First-principles data

r²SCAN gives Pt₅Mo₃ (Pmm2) a DOS within ~0.2 eV of E_F of 0.827 states/eV per atom.
GGA-PBEsol gives NbCsN₂ (Fd-3m) a mean atomic volume of 22 Å³/atom.
HISS predicts that Fe₄USi₄ (I4/m) (+3.6% biaxial strain in the (001) plane) (remark: not the ground state) has a theoretical E_gap of 0.0 eV.
HSE06+D3 predicts that C₁₆H₁₂Te₂ (P2₁/c) has a theoretical E_gap of 1.8 eV.